First-principles data

At the PET-MAD-S 1.6 (machine-learned potential) level, TiNbAlN (No. 187) shows a bulk modulus K of 154 GPa.